At the rev-vdW-DF2//r2SCAN+rVV10 level, the reaction [C6H5FN]* + HfCl4 → Cl* + [C6H5FN]HfCl3 at a full inhibitor layer of FC6H4NH2 (bound by FC6H4NH2 + OH* → C6H5NF* + H2O; 3.3 per nm²) on OH-terminated amorphous HfO$_{2}$ (6.7 OH nm⁻²) (1.19 nm² cell) (remark: not checked against measurements; in the adsorbed product the ligand only bridges to the surface; one patch of a glass that a learned potential made) shows a reaction energy before product desorption, relative to the separated reactants of -0.33 eV.